Na3LiH4S4 (P1, triclinic) | DFT-HSE06 | calculated lowest direct band-gap energy E_dir 4.441 eV
ZnSnSb2 (I-42d), -2% uniaxial strain along [110] | HISS | calculated lowest direct band-gap energy E_dir 0.817 eV [experimental value: unstrained ZnSnSb2 (chalcopyrite, I-42d): band gap = 0.4 eV]
Pb2SnS2Te (P-3m1, trigonal), at 2 gigapascals | DFT-HSE06 | calculated lowest direct band-gap energy E_dir 0.448 eV
Li2SiF6 (P-31m) | SCAN | calculated lowest direct band-gap energy E_dir 9.807 eV
KRhSSe (R3m) | DFT-PBEsol | calculated lowest direct band-gap energy E_dir 1.021 eV
Na2ScBiS4 (P2/m, monoclinic) | RS-DDH | calculated lowest direct band-gap energy E_dir 3.046 eV
Ba2AlBiO6 (Fm-3m, cubic) | DFT-r2SCAN | calculated lowest direct band-gap energy E_dir 0.185 eV
K3BO3 (P63/m), on the lattice of Tl3BO3 | HISS | calculated lowest direct band-gap energy E_dir 3.039 eV